Calculated properties

OH-terminated α-cristobalite SiO2(101), 4.9 single SiOH/nm², reaction O-VOCl2* + NH3 → O-VOCl(NH2)* + HCl (co-reactant's ligand exchange; following O-H* + VOCl3 → O-VOCl2* + HCl; the grafted V is bonded to one O of the surface), cell cross-section 1.63 nm² parallel to the surface
functional: r2SCAN+rVV10
zero-point correction to E_a from the adsorbed state: -0.28 eV
ZPE contribution to the saddle-point energy relative to the separated reactants: -0.13 eV
ΔE_ZPE of adsorption, prior to reaction: 0.15 eV
zero-point energy correction to the reaction energy from the separated reactants to the separated products: -0.08 eV

ordered Hf0.5Zr0.5O2 (space group Pc, no. 7), tantalum substitutional on hafnium (Ta(Hf)), polar orthorhombic phase, Hf and Zr in alternate (001) planes, charge -2, spin 1/2, about C1 symmetry, nucleus: O with 1 Hf at 2.06 Å, 2 Zr at 2.07 to 2.51 Å and 1 Ta at 2.10 Å, 2.1 Å from the atom with the most spin
functional: PBEsol on HSE06 geometries
remark: this charge is never the stable one
isotropic ¹⁷O HFCC: 0.18 MHz
axial component of the ¹⁷O hyperfine tensor, (A∥ − A_iso)/2: -4.15 MHz
C_Q(¹⁷O): -1.32 MHz
spin density integrated over the atom's Voronoi cell: 0.051 electrons

amorphous In-Ga-Zn oxide (In:Ga:Zn = 5:1:6), O atom (bonded to 1 In and 3 Zn; 3.08 Å from the defect) at an O vacancy (charge +2; the missing O was bonded to 2 In and 2 Zn; nearest metals Zn at 2.1 Å, In at 2.2 Å, In at 2.3 Å, Zn at 2.4 Å and Zn at 3.2 Å)
functional: HSE06 on r2SCAN geometries
remark: such values missed their lab check; a learned potential made the glass; the sign means little, as η is near 1
electric quadrupole coupling constant C_Q of the O-17 nucleus: -1.69 MHz

gallium zinc oxide (amorphous, 2 Ga per 1 Zn), Ga atom (bonded to 4 O; 3.28 Å from the defect) at an O vacancy with one H 3.6 Å away (charge -1; as H on metal; the missing O was bonded to 2 Ga and 1 Zn; the metals nearest to the vacant site are Ga at 1.5 Å, Ga at 1.6 Å, Zn at 2.1 Å, Ga at 3.2 Å and Ga at 3.2 Å)
functional: HSE06 on r2SCAN geometries
remark: such values missed their lab check; a learned potential made the glass; metals trap two of the electrons; includes a lasting rearrangement of the glass
gallium-71 quadrupolar coupling C_Q: -9.3 MHz